{"formula": "Gd2S3-type yttrium sesquioxide", "xc": "r²SCAN", "hole mass in the heaviest direction [mₑ]": 4.11, "holes' distance to the next band at their edge [eV]": 0.04, "electrons' least distance to the next band, among the states near their edge [eV]": 0.49, "holes' least distance to the next band, among the states near their edge [eV]": 0.00, "distance from the electrons' edge to the other spin's [eV]": 0.00, "distance from the holes' edge to the other spin's [eV]": 0.00}
{"formula": "Cu3AsS4", "sg": "Pmn21", "xc": "r2SCAN+rVV10", "hole mass in the heaviest direction [mₑ]": 1.36, "holes' distance to the next band at their edge [eV]": 0.05, "electrons' least distance to the next band, among the states near their edge [eV]": 0.20, "holes' least distance to the next band, among the states near their edge [eV]": 0.01, "mean mass of the heavier carrier [mₑ]": 0.93, "contrast between the electrons' and the holes' directions": 1.5}
{"formula": "trigonal Mg2Sb", "sg": "P-3m1", "xc": "r2SCAN+rVV10", "hole mass in the heaviest direction [mₑ]": 1.34, "holes' distance to the next band at their edge [eV]": 1.34, "electrons' least distance to the next band, among the states near their edge [eV]": 0.50, "least vertical distance from the holes' band to the next, near its edge [eV]": 1.24}
{"formula": "monoclinic Pb4OSe3", "sg": "P21/m", "xc": "r2SCAN+rVV10", "hole mass in the heaviest direction [mₑ]": 3.17, "holes' distance to the next band at their edge [eV]": 0.20, "electrons' least distance to the next band, among the states near their edge [eV]": 0.00, "holes' least distance to the next band, among the states near their edge [eV]": 0.00}